Computed values

| Compound | Symmetry | Functional | Remark | Highest zone-center phonon [cm⁻¹] |
|---|---|---|---|---|
| Ba2MgAgAu4Zn4 | C2/m | r²SCAN | without LO-TO splitting | 226 |